Calculated properties

CaNi4AsP2 [P4/mmm], P(As) (q = 0), simulation box of 32 atoms | DFT (LDA) | density of states N(E) averaged over approximately EF ± 0.4 eV 0.645 states/eV per atom
(11-20) TiNb3CN3 surface [R3m], d_slab = 6.2 Å | SevenNet-0 (machine-learned potential) | surface energy 1.89 J/m²
MgYAu4Zn2 [R-3m] | DFT-PBEsol | density of states N(E) averaged over approximately EF ± 0.2 eV 0.374 states/eV per atom
FeRh2Pt [I-4m2], (100) surface, 5.7 Å film | vdW-DF-C09 | E_vac − EF 4.95 eV
(010) Al2NP surface [Cm], d_slab = 8.7 Å | DFT-PBEsol | VBM depth below vacuum 5.37 eV
Ga3NPSb [Imm2] | DFT-r2SCAN | volume 19.3 Å³/atom
HCdOF [Pmn21] | DFT-HSE06 | calculated direct gap Eg,dir 3.801 eV
Co6PdPtNi [Cm] | DFT-PBEsol | calculated density 11.47 g/cm^3 | mean nearest-neighbour distance 2.437 angstrom | unit-cell edge length a 10.72 angstrom | cell length b 3.575 angstrom | cell length c 5.679 angstrom | lattice angle β of the conventional cell 108.2 deg
CrAuSe4 [P2/m], Nb(Cr), 1 out of 4 | r²SCAN+rVV10 | calculated energy separation between the highest filled and lowest empty states 0.061 eV
BaSrCa2Zn4Sn4 [C2/m] | PET-OMat-S (machine-learned potential) | transverse elastic wave velocity in the polycrystal 2.267 km s⁻¹ | θD from elastic constants 247.0 K
La2Au3ZnGa4 [P-4m2], Ge(Ga) (site 1 of 3), 1 out of 16 | SOGGA | density of states N(E) averaged over approximately EF ± 0.4 eV 0.460 states/eV per atom
Sr2Rh3CuGa4 [P-4m2], Ga(Rh) (q = 0) (5-fold site), simulation box of 30 atoms | DFT-r2SCAN | avg. 1NN radial relaxation around the defect (+ outward, − inward) 0.082 angstrom | displacement d_max of the most displaced host atom 0.229 angstrom
Pt4SSe2Te5 [P3m1] | r²SCAN+rVV10 | unit-cell edge length a 3.921 angstrom | cell length c 20.71 angstrom
Fe3Ga2 [R-3m] | MACE-MPA-0 (machine-learned potential) | shear modulus (VRH average) 48.69 GPa | Young's modulus (Voigt–Reuss–Hill average) 127.8 GPa | elastic constant C11 202.8 GPa | elastic constant C12 105.4 GPa | elastic constant C13 50.60 GPa | elastic constant C33 208.4 GPa
Ba2Ag3In6 [P31m], Vac(In) (q = 0) (4-fold site), supercell size: 33 atoms, reference: pure elements | DFT-HSE06 (remark: doubtful: it includes the strain energy of another functional's geometry) | defect formation energy 1.24 eV
Ni3Cu3Al2 [R3m], Vac(Al) (q = 0) (8-fold site), supercell size: 32 atoms, reference: pure elements | SevenNet-l3i5 (machine-learned potential) | defect formation energy 2.07 eV